We ran SOGGA11 on a neutral Ag-on-Mg antisite in MgAu5Ag2 [C2/m] (32-atom cell, from the pure elements) (remark: doubtful: it includes the strain energy of another functional's geometry) and found that its E_form is 1.59 eV.